Calculated properties

PET-OMat-S (machine-learned potential) predicts that CsRbK2Pt2Te4 [C2] (-1% biaxial strain in the (010) plane) has a strain-induced change in total energy of 1.474 meV atom⁻¹ and a mean in-plane stress σ$_∥$ (positive = tensile) of -0.659 GPa.

r²SCAN+rVV10 predicts that rhombohedral BN (+1.5% shear strain between [1-100] and [11-20]) has a strain-induced change in total energy of 2.258 meV atom⁻¹ and a stress in shear of 5.477 GPa.

SevenNet-0 (machine-learned potential) gives RuIrO4 [Pmn21] (+2.4% biaxial strain in the (001) plane) a strain-induced change in total energy of 8.298 meV atom⁻¹ and a mean in-plane stress σ$_∥$ (positive = tensile) of 5.290 GPa.

MACE-MPA-0 (machine-learned potential) predicts that MnCo$_5$Tl$_6$ [Cmmm, orthorhombic] (+2% biaxial strain in the (001) plane, other dimensions held) has a strain-induced change in total energy of 8.052 meV atom⁻¹ and a mean in-plane stress σ$_∥$ (positive = tensile) of 3.541 GPa.